As measured, TiTe2 (P-3m1) has a formation enthalpy of -50.9 kcal/mol. vdW-DF3-opt1 predicts that 1T-TiTe2 in P-3m1 has a ΔE_f of -0.73 eV/atom.
WC predicts that K2LiP in Cmcm has a ΔE_f of -0.45 eV/atom.
r2SCAN predicts that MgSnHfO₄ in Imma has a ΔE_f of -2.73 eV/atom.
PBEsol gives Fe₅Ga₄Si in P4/mmm a ΔE_f of -0.24 eV/atom.
PBEsol gives Pt3Mg7 in Im-3m a ΔE_f of -0.54 eV/atom.
LDA gives BiRhF₆ in R-3 (remark: doubtful: it includes the strain energy of another functional's geometry) a ΔE_f of -2.06 eV/atom.
rev-vdW-DF2 gives Hf₂PtSe₆ in R-3 a ΔE_f of -0.96 eV/atom.
r²SCAN+D3(BJ) predicts that Ga₂STe₂ in C2/m has a ΔE_f of -0.50 eV/atom.
r2SCAN gives Nb₂Mo₂Cr₆CoNi in P2/m a ΔE_f of 0.16 eV/atom.
r2SCAN predicts that ScTiZr₆ in P-6m2 has a ΔE_f of 0.00 eV/atom.
r²SCAN+rVV10 predicts that Hf₃Zr₃CoSb₂ in P-62m has a ΔE_f of -0.63 eV/atom.
PBEsol gives Ca6TaSO7 in F-43m a ΔE_f of -2.76 eV/atom.
MS2 predicts that CaHfSiO₅ in C2/c (remark: doubtful: it includes the strain energy of another functional's geometry) has a ΔE_f of -3.37 eV/atom.
optB88-vdW gives NbZn₂Sn in P4/mmm a ΔE_f of 0.03 eV/atom.
HSE06 predicts that Ca4ZnTe4S in Immm has a ΔE_f of -1.54 eV/atom.
rev-vdW-DF2 predicts that Hf₂TiSnTe₆S₂ in P2/m has a ΔE_f of -0.77 eV/atom.
PET-OMat-S (machine-learned potential) gives PtAuBi₂ in P-3m1 a ΔE_f of -0.19 eV/atom.
PBEsol gives ZnCdHg4S2Se4 in Cm a ΔE_f of -0.34 eV/atom.
SCAN gives K₅AuO₂Se in P4/mmm (remark: doubtful: it includes the strain energy of another functional's geometry) a ΔE_f of -1.27 eV/atom.
rSCAN gives Pt₂Ge₃ in P6₃/mmc a ΔE_f of -0.34 eV/atom.
r2SCAN predicts that SnMnCrO₆ in P312 has a ΔE_f of -1.97 eV/atom.
r2SCAN gives MgLa₂CoCu in P4/mmm a ΔE_f of 0.07 eV/atom.
PET-OMAD-S (machine-learned potential) gives Ta6W in R-3 a ΔE_f of -0.01 eV/atom.
r2SCAN gives TaAuGa₂ in P4/mmm a ΔE_f of -0.16 eV/atom.